First-principles data

When tantalum on the hafnium site near the interface of a-HfO2 on a-InGaZn4O7 (0.8 Å deep in the a-HfO2 layer measured from interface 1, bonded to 5 O) is calculated with HISS (remark: one site in one model; shallow levels aren't counted; includes a wider rearrangement of the stack), the stable charge state q for any E_F in the a-InGaZn4O7 gap is 1 e. When aluminum on the zinc site near the interface of a-Al2O3 on a-InGaZn4O7 (3.8 Å deep in the a-InGaZn4O7 layer measured from interface 2, bonded to 5 O) is calculated with hybrid DFT (HSE06) (remark: one site in one model; shallow levels aren't counted), the stable charge state q for any E_F in the a-InGaZn4O7 gap is 1 e.